DFT results

r2SCAN run on Ni2TbB6 (Cmmm), interstitial hydrogen atom (remark: 4f moments left out) finished: binding energy of one added H atom = -0.96 eV, volume that one added H atom takes up = 2.2 Å³, change of the cell's net moment with one H atom added = 0.00 μB
r²SCAN+rVV10 run on rock-salt YN (Fm-3m) finished: net magnetic moment = 0.0 μB per atom